Calculated properties

crystal & space group & system & method & result \\
\hline
PbAu$_{2}$F$_{8}$ & I$\bar{4}$ & - & r²SCAN & bulk elastic modulus 29 GPa \\
Sc$_{2}$SiP & Cmcm & - & r2SCAN+rVV10 & net magnetic moment μ 0.0 μ_B/atom \\
TmNiGa$_{4}$ & Cmcm & - & r²SCAN & shear modulus G 53 GPa; modulus of elasticity 136 GPa \\
La3Sn4 & Cmcm & (001) surface & GGA-PBEsol & E$_{surf}$ 0.8 J/m2 \\
G-lanthanum pyrosilicate & P2$_{1}$/c & - & r²SCAN & computed VBM–CBM gap 5.5 eV \\
NaCl-type calcium monotelluride & - & - & HSE06 with spin-orbit coupling where it matters, averaged at 300 K, over all directions & average effective mass of holes with the HSE06 hybrid functional 0.47 m₀ \\
Hf$_{4}$CN$_{3}$ & R$\bar{3}$m & - & r²SCAN & formation enthalpy -1.7 eV per atom \\
LaO(O2) & Cmcm & - & r²SCAN & degree of elongation of the equilibrium particle shape 1.19; equilibrium crystal shape (ECS) flatness 2.375; Wulff area fraction of the main facet family 47 %; average surface energy γ$_{avg}$ of the Wulff particle 0.56 J/m2; formation energy ΔE$_{f}$ for a 5 nm crystallite -2.231 eV per atom; Wadell sphericity of the Wulff polyhedron 0.78 \\